* monoclinic GaAl3N2As2 (Pm), Sn_Al center (site 1 of 3), 1 of 12 replaced: rMS-RPBEl (remark: doubtful: it includes the strain energy of another functional's geometry) substitution energy 1.98 eV
* K2ScTlI6 (R3), Se substituting for I (site 2 of 2), 1 in 24: PET-OMat-S (machine-learned potential) substitution energy 1.35 eV
* tetragonal SrAgO2 (P4/mmm), Cu_Ag center, 1 of 8 replaced: r²SCAN substitution energy -1.05 eV
* tetragonal Sr2PdGa10 (I4/mmm), Na_Sr center, 1 of 4 replaced: PET-OMAD-S (machine-learned potential) substitution energy 1.58 eV
* tetragonal Hf4AlP (P4/mcc), Ti_Hf center, 1 of 16 replaced: r²SCAN substitution energy 0.23 eV
* ilmenite NiTiO3 (R-3), Ge_Ni center, 1 of 8 replaced: BEEF-vdW (remark: not the ground state; doubtful: it includes the strain energy of another functional's geometry) substitution energy -0.19 eV
* monoclinic Sc4Sb2AsTe (P2/m), Ga_Sc center (next to 2 As, 3 Sb and 1 Te), 1 of 16 replaced: HSE (remark: doubtful: it includes the strain energy of another functional's geometry) substitution energy 2.79 eV
* orthorhombic La2PtGe3 (Pmm2), Sr_La center (next to 8 Ge and 4 Pt), 1 of 8 replaced: WC (remark: doubtful: it includes the strain energy of another functional's geometry) substitution energy 0.53 eV
* MgInAlO4 (Cm), Cd substituting for Al (4-fold site), 1 in 4: GGA-PBEsol substitution energy 5.46 eV
* orthorhombic Ru2PtAl3 (Cmmm), Cd_Al center (14-fold site), 1 of 12 replaced: HSE substitution energy 3.30 eV
* orthorhombic TaIrSi (Pnma), W_Ta center, 1 of 8 replaced: HSE substitution energy 1.64 eV
* monoclinic TiIr2 (C2/m), Pt_Ir center (next to 7 Ir and 5 Ti), 1 of 24 replaced: HSE substitution energy -0.28 eV
* rhombohedral Sc4Ru2GaSn (R-3m), Al_Ga center, 1 of 4 replaced: PET-MAD-S 1.6 (machine-learned potential) substitution energy 0.32 eV
* tetragonal Ru2ZnAl3 (P4/mmm), Mg_Zn center, 1 of 4 replaced: SevenNet-0 (machine-learned potential) substitution energy 0.22 eV
* tetragonal Pa (I4/mmm), Zr_Pa center, 1 of 32 replaced: r2SCAN+rVV10 (remark: doubtful: it includes the strain energy of another functional's geometry) substitution energy 0.30 eV
* monoclinic AuCuTeSe3 (P2_1/m), Sb_Te center, 1 of 4 replaced: r²SCAN substitution energy 0.65 eV